| Crystal | Theory | Remark | Result |
|---|---|---|---|
| Fm-3m MgS(100) on I-42d MgSiAs2(001) | r2SCAN+rVV10 | - | work of separation 0.444 J/m²; shortest distance across 2.35 Å; interface dipole -1.45 eV |
| CaAg(111)/K3Sb(10-11) stack | r2SCAN+rVV10 | this method failed a lab check: work of separation | work of separation 0.592 J/m² |
| K2S(111)/Rb2Te(111) stack | r2SCAN+rVV10 | - | work of separation 0.215 J/m²; shortest distance across 3.28 Å; interface dipole -0.259 eV |
| ZrGe2(010)/KF(100) stack | r2SCAN+rVV10 | this method failed a lab check: work of separation | work of separation 0.818 J/m² |